First-principles data

| compound | case | functional | remark | Fermi-referenced Ir 4f7/2 XPS binding energy calibrated to a single measured peak [eV] | ΔBE(Ir 4f7/2) vs. the substrate peak [eV] |
|---|---|---|---|---|---|
| bare Ir(111) | surface Ir atom (bonded to 9 Ir, and to F of the adsorbate; level with the adsorbate-free surface's top heavy atom; one of 2 alike) beside intact adsorbed TiF4, coverage 0.98 per nm² | RPBE ΔSCF on r2SCAN+rVV10 geometries | its lab check passed, but had no case like this | 60.68 | -0.13 |